Simulation summary

compound, space group, functional, result
Mg14NiSn, #38, LAK, DOS within ~0.4 eV of E_F 0.361 states/eV per atom
Fe5Co2Ni5, #12, PET-OMat-S (machine-learned potential), atomic volume 11.2 Å^3/atom